compound & symmetry & method & refractive index & refractive index anisotropy (Δn) & experiment \\
\hline
rhombohedral ScGa₃O₆ & R3, No. 146 & PBE0, of the electrons alone, at long wavelengths & 1.979 & 0.038 & - \\
ZnHfTa2O8 & C2/c & r²SCAN, of the electrons alone, at long wavelengths & 2.160 & 0.107 & - \\
hexagonal magnesium selenide & P6₃/mmc, No. 194 & HSEsol, of the electrons alone, at long wavelengths & 2.171 & 0.168 & MgSe (rock salt, Fm-3m): refractive index = 2.44 (at 589 nm) \\